| Compound | Symmetry | Theory | Calculated E_gap [eV] |
|---|---|---|---|
| Mg3O4Zn | P4/mmm, tetragonal | r²SCAN | 3.60 |